According to r2SCAN meta-GGA, Nb2Pt3 (Immm) has a total magnetic moment per atom of 0.00 Bohr magnetons per atom. At the r2SCAN meta-GGA level, the (3-1-21) surface of LiAu3Ga3 (R-3) shows a work function of 3.93 eV. At the r2SCAN+U level, Mo₉O₂₆ (P2/c) shows a calculated smallest valence-to-conduction band separation at the same k-point of 0.37 eV and a calculated band gap with SOC of 0.35 eV. According to r2SCAN meta-GGA, La2Ni4GaSi3 (P4mm) has a shear modulus of 52 GPa and a tensile modulus of 136 GPa.